DFT results

* As₁₆B₂Be₃Ga₈GeSi₂ (P4̄): r²SCAN formation enthalpy -0.3 eV per atom
* O₁₀Zr₉ (C2): r²SCAN formation enthalpy -3.0 eV per atom
* Ca(BF4)2 (P4/nnc): r²SCAN formation enthalpy -3.5 eV per atom
* Cu₂Mg₇S₈ (P3̄m1): GGA-PBEsol formation enthalpy -1.2 eV per atom
* Nb₃Re₄Zr (Im3̄m): r²SCAN formation enthalpy -0.3 eV per atom
* KN₃Zr₂ (P3̄m1): r²SCAN formation enthalpy -1.6 eV per atom
* AsCd₂F₂SbSr₂ (R3m): r2SCAN+rVV10 formation enthalpy -2.0 eV per atom
* S₅Se₂TeZn₈ (P1): r²SCAN formation enthalpy -0.9 eV per atom
* HfWC2 (P63/mmc): revTPSS formation enthalpy -0.6 eV per atom
* C₈ReW₇ (P6̄m2): r²SCAN formation enthalpy -0.2 eV per atom